PBEsol predicts that a (010)-oriented Pd2AsTe surface (space group P21/c) (12.9-Å-thick slab) has a work function of 4.9 eV.

r2SCAN predicts that the neutral Si self-interstitial (Si_i) in Cu4Ca3Si2 (space group C2/m) (supercell of 27 atoms) has a density of states within about 0.4 eV of the Fermi level of 0.368 states/eV per atom.

vdW-DF-C09 gives Sb incorporated on the Al sublattice (Sb_Al) (site 3 of 3) in Al6Ru (space group Cmcm) (sublattice concentration 1/24) a density of states within about 0.4 eV of the Fermi level of 0.316 states/eV per atom.

SCAN predicts that a (110)-oriented In2SbBi surface (space group I-42d) (4.7-Å-thick slab) has an electron affinity of 3.8 eV.

r2SCAN gives InPd5AgSb (space group I4mm) (remark: doubtful: the cell and its end members may not have kept one structure) an energy of mixing from Ag6InSb and Pd6InSb in the I4/mmm structure of -51.93 meV/atom.

PBEsol predicts that PtAsN (space group P213) has a mean electron effective mass of 0.33 m_e.

HISS gives a (110)-oriented L21 InPd2Sc surface (4.6-Å-thick slab) a work function of 3.8 eV.

HSE06 gives AuAg7Hf2 (space group Amm2) a density of states within about 0.4 eV of the Fermi level of 0.462 states/eV per atom and an energy of mixing from HfAu4 and HfAg4 in the I4/mmm structure of 17.54 meV/atom.